Q: What does r²SCAN+rVV10 give for wurtzite ZnO with Li on 4.17% of the cation sites and Al on 4.17% of the cation sites (stress-free, one quasi-random Zn44Li2Al2O48 cell, lowest unconstrained path found for polarization reversal in 48 formula units)?
A: The transition-state cell volume normalized per cation site is 23.63 Å3, the lattice parameter ratio c/a of the transition-state structure is 1.615 and the calculated electronic band gap (at the transition state) is 1.31 eV.

Q: What does r²SCAN give for Be_i at the Ga-terminated core of the 90° Shockley partial in cubic GaSb (#216) (Burgers vector 1/6⟨112⟩, line along ⟨110⟩, glide plane (111), core structure: glide set, with the double-period reconstruction, one defect per 17.3 Å of line) (remark: not checked against measurements)?
A: The charge transition level ε(+2/0) at the dislocation core, relative to the bulk VBM is 0.16 eV.

Q: What does PBEsol + harmonic transition-state theory on rescaled r²SCAN geometries and vibrations give for diffusion of interstitial argon in cubic RuSi (#221) (resting configuration: Ar substitutes for Si and expels it, in Ar gas at 1 bar, ideal dilute solution without compound formation) (remark: not checked against measurements; the small cell strains the interstitial, raising its energy; the small cell strains the saddle, raising its energy)?
A: The log10 P (permeability in atoms/m/s, T = 100 °C) is -180.7, the log10 P (permeability in atoms/m/s, T = 400 °C) is -93.4 and the log10 P (permeability in atoms/m/s, T = 800 °C) is -52.9.

Q: What does PBEsol at r²SCAN's lattice give for a germanium–oxygen defect pair (Ge_{C}–O_{C}) in diamond (C) (defect charge -2, Cs point symmetry)?
A: The oxygen–carbon bond distance in the defect center is 1.268 angstrom.

Q: What does PBEsol ΔSCF on r²SCAN+rVV10 geometries give for a C atom (in a molecule with no bond to the surface; bonded to H and 2 C) of intact adsorbed 2,2,6,6-tetramethyl-3,5-heptanedione (enol) on β-Si3N4(0001) with 6.0 NH2 and 6.0 NH per nm² (coverage 0.67 per nm²) (remark: not checked against measurements)?
A: The core-level C 1s binding-energy shift (relative to C bonded to H and 2 C in gaseous Hthd) is -0.68 eV.

Task: estimate the r²SCAN+rVV10 result for asymmetric-dimer Si0.5Ge0.5(100)-p(2×2) dosed from the pristine state to 6.5 adsorbed HF per nm² (simulation cell with a 1.23 nm² cross-section parallel to the surface) (remark: a rebuilt layer, which a real surface needn't reach; one random arrangement of the alloy).
Answer: average Bader charge before modification on lifted surface Si bonded to 3 added F 0.15 e, mean Bader charge of lifted surface Si bonded to 3 F from the added atoms, after modification 2.58 e, average pre-modification Si–Ge bond distance over the unbroken backbonds of lifted surface Si coordinated to 3 added F 2.443 angstrom and avg. Si–Ge backbond length, post-modification (intact bonds only, raised surface Si with 3 added F attached) 2.343 angstrom

Q: What does PBE0-D3(BJ) on r²SCAN+rVV10 geometries give for the reaction La-O + HF → La-F + H-O of one molecule with one La-O bond in La2Hf2O7 in the amorphous state (avg. over 3 typical bond sites) (remark: the same calculation in r2SCAN+rVV10 missed its lab check on reaction energies; a learned potential made the glass; the search is unsure in glasses with a metal; at some sites the attacked bond doesn't fully break)?
A: The net reaction energy E_rxn (reference: molecule in vacuum and empty glass matrix, negative values favorable) is -0.78 eV.

Q: What does RPBE at r²SCAN's lattice give for an oxygen–oxygen defect pair (O_{As}–O_{As}) in zinc blende GaAs (#216) (charge +2, C2v symmetry, local vibrational mode: the highest of 6, shared by the defect's O and O)?
A: The harmonic frequency calculated in the 64-atom host supercell with one k-point is 411 cm^-1.

Task: estimate the PBEsol ΔSCF on HSE06 geometries result for a Si atom (bonded to 4 Si at 2.34 to 2.62 Å; 2.1 Å from the defect's centre; 3.4 Å into the Si0.75Ge0.25 from the interface) at a Ge vacancy (charge -1; spin moment 1 μB; 2.1 Å into the Si0.75Ge0.25 from the interface) in a stack of SiO2/Si0.75Ge0.25(001) strained to Si (remark: atoms' shifts narrowly missed their lab check; one small model of the interface; the alloy is an ordered stand-in; the frozen core made Si's shifts 12% too large in test molecules).
Answer: initial-state Si 2p CLS vs. the mean line of the defect-free Si0.75Ge0.25 interior -0.72 eV and Si 2p core-level shift due to final-state screening, measured from the interior average of the Si0.75Ge0.25 with the defect absent -0.03 eV

Task: estimate the HISS result for a platinum interstitial defect in α-Al2O3 (#167) (net magnetization 0 μB (q = +2), 1 μB (q = +1)) (remark: this method missed its lab check).
Answer: (+/2+) defect level above the top of the valence band 4.52 eV and (+/2+) defect level below the bottom of the conduction band 4.93 eV

Q: What does LAK on r²SCAN geometries give for an H atom (of a hydroxyl; nearest O at 0.989 and 1.80 Å; its O has In at 2.32 Å (which has 6 O), In at 2.34 Å (5 O), In at 2.35 Å (6 O)) at interstitial H (charge +1; as a hydroxyl; nearest metals In at 2.7 Å, Zn at 2.9 Å, In at 3.0 Å, Zn at 3.0 Å and In at 3.0 Å) in amorphous 2:2:1 indium-gallium-zinc oxide (remark: such values missed their lab check, which had only other elements; a learned potential made the glass; includes a lasting rearrangement of the glass)?
A: The ²H quadrupolar coupling constant (C_Q) is 0.221 MHz and the quadrupolar asymmetry is 0.02.

Task: estimate the ωB97X-D3(BJ) result for the gas-phase silylation MoBr4 + Si2Cl6 → Mo(SiCl3)Br3 + SiBrCl3.
Answer: r(Mo–Si) for the bond formed in the first product 2.43 angstrom, BO_Mayer(Mo–Si) of the new bond in product 1 1.02, net atomic charge of Mo in the first product by Hirshfeld partitioning 0.41 e, newly formed Si–Br bond distance in product 2 2.18 angstrom, Mayer's bond order for the new silicon-bromine bond in the second-listed product 1.25 and net charge on Si in the second product from Hirshfeld population analysis 0.32 e

Q: What does PBEsol give for a single Pd adatom at a close-packed step of Ag(100) (remark: the same calculation in r2SCAN+rVV10 missed its lab check on barriers)?
A: The terrace hopping barrier, upper terrace is 0.870 eV, the hopping activation energy along the base of the step is 0.486 eV, the step-descent barrier by hopping, from the upper step edge is 1.193 eV, the Ehrlich-Schwoebel (ES) barrier, hopping mechanism, as descent saddle minus terrace saddle is 0.306 eV, the E_a for step descent by exchange (initial state at the upper step edge) is 0.492 eV and the Ehrlich-Schwoebel (ES) barrier, exchange mechanism, as descent saddle minus terrace saddle is -0.395 eV.

Q: What does HSE06 give for an O atom (bonded to 4 Hf at 2.10 to 2.38 Å; 2.7 Å from the defect's centre; 4.2 Å into the amorphous HfO2 from the SiO2/HfO2 interface nearest the channel's lower face) at an O vacancy (charge 0; 4.8 Å into the amorphous HfO2 from the SiO2/HfO2 interface nearest the channel's upper face) in a stack of HfO2-on-SiO2 dielectric stack on the (110) surface of silicon (remark: one small model of the interface)?
A: The O IAO charge (ground state) is -0.81 e.

Q: What does r²SCAN+rVV10 give for the etch step (*O)2SiF2 + HF(g) + NH3(g) → (*O)SiF3 + *OH + NH3(g) (HF breaking the Si-O back bond, with NH3 as the proton's relay; once the site has reacted with 1 HF) on a-SiO2 with F at an areal density of 4.1 × 10¹⁴ cm⁻² (site: Si, initial bonds: F 1.56 Å, F 1.57 Å, O 1.60 Å, O 1.60 Å, bond broken: 1.60 Å, cell area: 1.45 nm²) (remark: not checked against measurements; one patch of a glass that a learned potential made; one site of one small amorphous model; the surface is metastable, as it has a lower form)?
A: The pre-reaction coadsorption energy of the two molecules (negative values indicate binding) is -1.32 eV, the ΔE_rxn with reactants and products at infinite separation is -0.73 eV, the reaction energy from separated reactants to adsorbed products is -1.40 eV and the desorption energy of the gas-phase product is 0.67 eV.

Q: What does r²SCAN ΔSCF on r²SCAN+rVV10 geometries give for a C atom (in C6H18N3Zr; bonded to 3 H and N; one of 6 alike) of the adsorbed product of the step N-H* + Zr(NMe2)4 → N-Zr(NMe2)3* + HNMe2 on NH/TiN(111) (1 ML, bulk-continuation N sites) (adsorption density 1.08 nm⁻²) (remark: its lab check passed, but had no case like this; an idealized termination; the product may have lower forms; the hole is probably overscreened in this small cell)?
A: The C 1s core-level binding energy (CLBE, Fermi-level reference, aligned to one measured peak) is 286.15 eV.

Q: What does ωB97M-V//ωB97X-D3(BJ) give for gaseous SnF(hmds) (name: (bis(trimethylsilyl)amido)fluorotin)?
A: The Sn 5p weight in the excess-electron MO of the relaxed anion is 90 % and the r_rms (added-electron orbital, anion at its optimized geometry) is 2.1 angstrom.

Q: What does HISS give for a scandium–carbon defect pair (Sc_{Si}–C_{i}) in 4H-SiC (#186) (Si k-site, spin moment 1 μB at q = 0, 0 μB at q = -1, not the ground-state structure at q = -1 but a metastable one) (remark: from an extrapolated curve; such barriers missed their lab check, and real ones can be far lower)?
A: The classical h⁺ capture barrier (CCD curve crossing, q_initial = -1) is 1.42 eV.

Task: estimate the PBEsol on HSE06 geometries result for W on Hf's site next to interstitial H in HfZrO4 (Pc) (polar orthorhombic phase, Hf and Zr in alternate (001) planes, charge -2, spin 1/2, about C1 symmetry, nucleus: W with 1 H at 1.71 Å, 6 O at 2.06 to 2.29 Å and 1 Zr at 2.91 Å, part of the defect and with the most spin) (remark: transition-metal guests' couplings missed their lab check; the orbital term is left out, and may be large; the isotropic part lacks core polarization).
Answer: anisotropic ¹⁸³W hyperfine coupling constant b (A∥ = a + 2b) 24.2 MHz

Task: estimate the r²SCAN+rVV10 result for the band of the bend of OH bonded to two Hf (mixed with the antisymmetric Hf-O stretch of O bonded to three Hf; the 4th highest in wavenumber of 4 such; one mode per cell) at the reacting site before the step O-H* + (O)2HfCl2* → (O)3HfCl* + HCl (earlier: HfCl4 binds at O-H and loses Cl as HCl, then the grafted group loses Cl as HCl to another O-H; one surface proton had also moved) on hydroxylated (001) surface of monoclinic HfO2 with 7.6 bridging OH groups per nm² (cell covering 1.1 square nanometres) (remark: less sure, as it couples to atoms that were held).
Answer: relative weight of the specified vibration in the band 54 %

Task: estimate the r²SCAN result for Mg on Zr's site next to Nb on Zr's site in monoclinic ZrO2 (P21/c) (in its lowest form at each charge) (remark: the pair may not be bound; the supercell may bias an open shell's anisotropy; not checked against measurements).
Answer: lowest of the three principal elastic dipole components, charge -3, Fermi level pinned to the VBM (positive = lattice dilation) -2.9 eV, intermediate principal value of the elastic dipole tensor (positive = expansive) for charge state -3, Fermi level at the VBM 0.3 eV and most positive principal value of the elastic dipole tensor for charge state -3, Fermi level pinned at the VBM (positive for an expansive defect) 11.6 eV

Task: estimate the HISS result for Ni on Zn's site in zinc-blende ZnS (F-43m) (net spin 2 μB at charge 0 and 1 μB at charge -1) (remark: such values missed their lab check).
Answer: E_em for electron capture at q = 0 (vertical, if radiative) 1.09 eV, optical ionization energy (vertical) for electron detrapping from charge -1 1.62 eV, vertical optical emission energy, defect to valence band, charge -1 before capture 2.30 eV and vertical photoionisation energy for hole release from charge state 0 2.83 eV

Task: estimate the r²SCAN-D4/SMD//B3LYP-D4 result for the aqueous cleavage of the Si-Si bond of SiHF-Si on an edge of a ten-atom cage cut from silicon and capped with H, as on a (100) face (a cluster model of silicon) by OH⁻ with N(CH3)4⁺ (3 further explicit waters, etchant at 1 mol/L, its parts already together, associative path) (remark: this method missed its lab check; rough, as its top isn't a saddle).
Answer: activation free energy at 25 °C (largest rise from the reactants or any earlier minimum) 28.2 kJ/mol and common logarithm of the transition-state theory (TST) rate per bond per second with 1 molar pre-associated etchant at 25 °C 7.9

Q: What does CCSD(T)//ωB97X-D3(BJ) give for TiBr3I + HI → TiBr2I2 + HBr (gas-phase protonolysis) (remark: the same calculation in ωB97M-V missed its lab check on activation energies; its basis overbinds saddles with such heavy atoms, so the barrier is probably too low)?
A: The ΔH‡(298 K) relative to separated reactants on the singlet surface is 62.6 kJ/mol.